Simulation summary

## N_O + F near the interface of amorphous Al2O3 on amorphous InGaZnO4, 0.2 Å from interface 1 on the amorphous InGaZnO4 side
r²SCAN results
remark: one site in one model; a metastable level in HSE06; the glass itself may hold the carrier; includes a wider rearrangement of the stack; its depth differs with its charge; the same calculation in HSE06 missed its lab check
transition level above valence band of amorphous InGaZnO4 (+2/+1): 1.35 eV

## substitutional N on the O site plus added F near the a-SiO2/a-InGaZnO4 heterointerface (interface model 2), 3.5 Å from interface 1 on the amorphous InGaZnO4 side
TASK results
remark: one site in one model; includes a wider rearrangement of the stack; an unsure charge correction; its depth differs with its charge; the same calculation in HSE06 missed its lab check
transition level above valence band of amorphous InGaZnO4 (+4/-2): 1.33 eV

## C_O + H near the interface of amorphous HfO2 on amorphous InGaZnO4, 1.0 Å from interface 2 on the amorphous InGaZnO4 side
HSE06 results
remark: one site in one model; a metastable level; the glass itself may hold the carrier; the passivant doesn't stay bonded at the defect; includes a wider rearrangement of the stack; this method missed its lab check
transition level above valence band of amorphous InGaZnO4 (+4/+3): 2.55 eV